Calculated properties

Task: estimate the r2SCAN meta-GGA result for orthorhombic intermetallic CaIrZn2 (space group #63).
Answer: states at the Fermi level per eV per atom of its element (Ca 3d) 0.35, states at the Fermi level per eV per atom of its element (Ir 5d) 0.51 and states at the Fermi level per eV per atom of its element (Zn 3d) 0.012

Q: What does r2SCAN meta-GGA give for tetragonal Ba2RhO4 (barium rhodium oxide) (space group #139)?
A: The permittivity at 633 nm (ε1) is 3.0 and the permittivity at 633 nm (ε2) is 4.1.